First-principles data

Q: What does HISS give for WMoS2Te2 (space group P2/m)?
A: The calculated smallest direct gap is 1.761 eV.

Task: estimate the vdW-DF2 result for a (110) thin film of Cd2ZnSe3 (~8 Å slab cut parallel to the {21-30} planes of the hexagonal parent structure).
Answer: calculated smallest direct gap 1.483 eV

Q: What does LDA give for tetragonal mercury(II) sulfide(001) surface (space group P4_2/mnm) (12.5 Å thick)?
A: The calculated smallest direct gap is 0.402 eV.
Experiment gives bulk HgS (P3121) a band gap of 2.1 eV (red form).

Q: What does HSEsol give for the (010) surface of Sn2Ge3S2Se3 (space group Cm) (7.9 Å film)?
A: The calculated smallest direct gap is 1.299 eV.

Task: estimate the r2SCAN result for orthorhombic RbAgH2Br4(100) surface (space group I222) (9.2 Å thick).
Answer: calculated smallest direct gap 2.754 eV

Q: What does HSE06 give for Ba2CdP2 (space group Cmc21)?
A: The calculated smallest direct gap is 1.306 eV.

Q: What does HSE06 give for tetragonal Sr3BeN2O(110) surface (space group P4/mmm) (7.9 Å thick)?
A: The calculated smallest direct gap is 1.764 eV.

Q: What does HSE06 give for the (11-20) surface of BeZnS2 (space group Cm) (5.4 Å film)?
A: The calculated smallest direct gap is 3.474 eV.

Task: estimate the r²SCAN+D4 result for the (311) surface of CaF2 (space group Fm-3m) (6.5 Å film).
Answer: calculated smallest direct gap 6.969 eV
In the lab, bulk CaF2 (fluorite, Fm-3m) shows a smallest direct gap of 11.7 eV (single crystal, Γ15-Γ1 interband transition, above exciton peak, reflection spectra).

Task: estimate the r2SCAN result for the (11-20) face of rhombohedral cesium dibromoiodate(I) (space group R-3m) (9.6 Å thick).
Answer: calculated smallest direct gap 2.091 eV

Task: estimate the HSE06 result for rhombohedral KTlCl2 (space group R3m).
Answer: calculated smallest direct gap 4.894 eV

Task: estimate the BLYP result for orthorhombic Cd2SeTe(100) surface (space group Pmn2_1) (8.9 Å thick).
Answer: calculated smallest direct gap 1.317 eV